Simulation summary

Compound, Symmetry, System, Method, Remark, Result
tetragonal MgMnAu2, P4/mmm, "(1 1 0) surface, 6.8 Å film", mBEEF, doubtful, spin polarization near EF -28.85 %
hexagonal Co3Si, P63/mmc, "Cr dopant on a Co site (Cr_Co), 1 in 18", HSE06, -, spin polarization near EF 1.85 %; total spin moment per cell 31.28 μB; max. atomic spin moment ms 2.967 μB
tetragonal DyAgTe2, P-421m, -, PBEsol, -, spin polarization near EF -90.01 %; max. atomic spin moment ms 4.715 μB
cubic RhCo2, Fd-3m, -, PBEsol, "doubtful: the average over energy may be far from the value at the Fermi level itself, and can even change the other way", spin polarization near EF -66.37 %
cubic Mg2VO4, Fd-3m, "Cr dopant on a vanadium site (Cr_V), 1 in 4", r2SCAN, -, spin polarization near EF 99.95 %; total spin moment per cell 5 μB; max. atomic spin moment ms 1.657 μB
tetragonal La2FeZnC, P4/mmm, "Cd dopant on a Zn site (Cd_Zn), 1 in 6", HISS, -, spin polarization near EF 13.49 %; total spin moment per cell 12.44 μB; max. atomic spin moment ms 2.882 μB
tetragonal CrPt12Pd3, P4/mmm, "Fe dopant on a Pt site (Fe_Pt) (site 2 of 5), 4.17% Fe", r2SCAN, -, spin polarization near EF 7.22 %; total spin moment per cell 13.86 μB; max. atomic spin moment ms 3.608 μB
hexagonal Nb2IrCo3, P63/mmc, "neutral vacant Nb site (Va_Nb), 36-atom cell", r2SCAN, -, spin polarization near EF -13.60 %; max. atomic spin moment ms 1.668 μB
tetragonal Mg3Sc4Rh, P4/mmm, -, PBEsol, doubtful, spin polarization near EF 4.24 %
cubic Ba2FeWO6, Fm-3m, "Au dopant on a Fe site (Au_Fe), 1 in 4", PBEsol, doubtful, spin polarization near EF -80.19 %
Co2Ge, Pnma, "(100) surface, 4.9 Å film", HSE06, doubtful, spin polarization near EF 18.70 %
tetragonal Ti2Ir2NiCuAl2, P-4m2, "neutral Ti on the Cu site (Ti_Cu), 32-atom cell", r2SCAN, -, spin polarization near EF -5.57 %
monoclinic Ta2CrS5Se, Cm, "Bi dopant on a Se site (Bi_Se), 1 in 4", HSE06+D3(BJ), "doubtful: the average over energy may be far from the value at the Fermi level itself, and can even change the other way", spin polarization near EF -75.57 %
NbMoCo4, P-6m2, "Ir substituting for Co (site 2 of 3), 1 in 24", r2SCAN, -, spin polarization near EF -31.85 %; total spin moment per cell 42.1 μB; max. atomic spin moment ms 1.847 μB
trigonal VHf2Se6, P-31m, -, r2SCAN+rVV10, -, spin polarization near EF 67.55 %; max. atomic spin moment ms 1.508 μB
tetragonal Ti4VIr3, I4/mmm, "(1 0 0) surface, 4.3 Å film", PBEsol, -, spin polarization near EF -3.35 %; max. atomic spin moment ms 1.933 μB